First-principles data

When Zn substituting for Al in Ti5Al2C3 in R-3m (1 in 8) is calculated with DFT-HSE06, the substitution energy is 0.76 eV. We ran MACE-MPA-0 (machine-learned potential) on a neutral Bi interstitial in InBiSe2 in R3m (28-atom cell, from the pure elements) and found that its ΔEf is 0.80 eV. When K4CdP2 in R-3m is calculated with PBEsol+D3(BJ), the atomic volume is 32.9 A^3/atom. When a Sc substitutional on Yb (Sc(Yb)) (20-fold site) in YbCuAl2 in C2/m (1 in 9) is calculated with DFT-PBEsol, the substitution energy is 0.25 eV. When the (100) surface of BaZnAlSi2 in I-4m2 (6.7 Å film) is calculated with DFT-HSE06 (remark: doubtful: it includes the strain energy of another functional's geometry), the surface formation energy is 0.71 J/m2. When YTlGeBr6 (11-20) in P312 (14.4 Å film) is calculated with DFT-PBEsol, the valence band maximum below the vacuum level is 6.42 eV. We ran vdW-DF2 on a Co substitutional on Ni (Co(Ni)) in Li2NiO6I in R3 (1 in 4) (remark: doubtful: it includes the strain energy of another functional's geometry) and found that its substitution energy is -1.05 eV. We ran rMS-RPBEl on a N substitutional on P (N(P)) (next to 2 Ga and 2 In) in ordered In0.5Ga0.5P0.5As0.5 in Pmm2 (1 in 8) (remark: doubtful: it includes the strain energy of another functional's geometry) and found that its substitution energy is 1.67 eV. When the (11-20) surface of Rb2O in R-3m (8.3 Å film) is calculated with AM05, the E_vac − E_CBM is 0.52 eV. When V7Pt in I4/mmm is calculated with MACE-MPA-0 (machine-learned potential), the C44 is 58.25 GPa, the Voigt-Reuss-Hill Poisson ratio ν_VRH is 0.366, the longitudinal sound speed in the polycrystalline material is 5.917 km/s, the transverse sound velocity vt of the polycrystalline aggregate is 2.721 km/s and the Debye temperature from elastic constants is 382.8 K. When LiScAuAl (110) in F-43m (9.0 Å film) is calculated with DFT-r2SCAN, the vacuum work function is 3.04 eV. When a neutral V vacancy in ScZnVO4 in Imma (28-atom cell) is calculated with DFT-r2SCAN (remark: doubtful: differences from other cells or methods may come from unequal k-meshes, smearings or other settings), the largest local magnetic moment (spin contribution) is 0.924 μ_B. When ordered SrPb2Te0.5Se2.5 in C2/m is calculated with HISS, the atomic volume is 30.6 A^3/atom. We ran DFT-PBEsol on a neutral vacant C site (Va(C)) (next to 2 Nb and 4 Ta) in Ta5Nb2MoC8 in C2/m (32-atom cell) and found that its near-Fermi-level density of states (DOS, window half-width ≈ 0.4 eV) is 0.355 states/eV per atom. When a Mg substitutional on Ca (Mg(Ca)) in CaIn2Bi2 in P63/mmc (1 in 6) is calculated with PET-OMat-S (machine-learned potential), the substitution energy is 1.54 eV. When ordered In0.6Ga0.4P0.4As0.6 (010) in Cm (8.2 Å film) is calculated with DFT (LDA), the valence band maximum below the vacuum level is 5.19 eV. When a neutral Al-on-As antisite defect (Al(As)) (site 3 of 5) in ordered In0.4Al0.6As in Cm (30-atom cell, from the pure elements) is calculated with DFT-r2SCAN, the ΔEf is 3.72 eV. When a Co substitutional on Ag (Co(Ag)) in silver aluminum disulfide in P3m1 (1 in 9) is calculated with DFT-r2SCAN, the substitution energy is 0.85 eV. We ran r2SCAN+D4 on La8P4Se3 in C2/m and found that its atomic volume is 29.4 A^3/atom. We ran r2SCAN-L on V4Rh (010) in C2/m (8.3 Å film) (remark: doubtful: it includes the strain energy of another functional's geometry) and found that its surface formation energy is 2.63 J/m2. When CeMo2CSi2 in P4/mmm is calculated with DFT (LDA), the near-Fermi-level density of states (DOS, window half-width ≈ 0.4 eV) is 1.380 states/eV per atom. We ran DFT-HSE06 on a neutral Sr vacancy (site 5 of 5) in Sr14CaMg in P4/mmm (32-atom cell, from the pure elements) (remark: doubtful: it includes the strain energy of another functional's geometry) and found that its ΔEf is 0.95 eV. When Pd3CuZn (001) in Cmcm (6.1 Å film) is calculated with r2SCAN+SOC, the vacuum work function is 4.91 eV. We ran DFT-HSE06 on ordered Pb2CdO2Br0.5Cl1.5 in P1 and found that its calculated energy gap is 3.28 eV. When niobium gallium carbide MAX phase (11-20) (7.8 Å film) is calculated with optPBE-vdW, the vacuum work function is 3.85 eV. We ran DFT-PBEsol on a thin (110)-oriented layer of Hf5In3 (about 11 Å thick ({100} on the underlying cubic axes), with Sn for the outermost In) and found that its average nearest-neighbor distance is 3.032 Å, its thickness d from the bottommost to the topmost atom is 8.951 Å and its substituent–host nearest-neighbor distance in the film is 3.076 Å. When a Na substitutional on Cs (Na(Cs)) in Cs2WClBr5 in I4mm (1 in 8) is calculated with SCAN+rVV10, the near-Fermi-level density of states (DOS, window half-width ≈ 0.4 eV) is 0.840 states/eV per atom. We ran r2SCAN+D3(BJ)-ATM on Sc3Zr (0001) in P63/mmc (5.1 Å film) and found that its vacuum work function is 3.76 eV. We ran r2SCAN+rVV10+SOC on NaRaIrH6 in F-43m and found that its formation energy is -0.57 eV per atom. We ran DFT-HSE06 on a neutral vacant Co site (Va(Co)) in W2IrCo in P4/mmm (32-atom cell) and found that its near-Fermi-level density of states (DOS, window half-width ≈ 0.4 eV) is 0.418 states/eV per atom. We ran r2SCAN+SOC on Hf3Ti2C2N3 (010) in Imm2 (4.5 Å film) (remark: doubtful: it includes the strain energy of another functional's geometry) and found that its surface formation energy is 1.77 J/m2. We ran EAM (force field) on FeCo5Ni6 in Immm and found that its shear modulus (VRH average) is 70.62 GPa, its Young's modulus E in the Hill approximation is 186.7 GPa, its highest phonon frequency at q = 0 for the cell used in the calculation is 316.5 cm^-1, its Voigt-Reuss-Hill Poisson ratio ν_VRH is 0.322, its longitudinal sound speed in the polycrystalline material is 5.524 km/s and its transverse sound velocity vt of the polycrystalline aggregate is 2.833 km/s.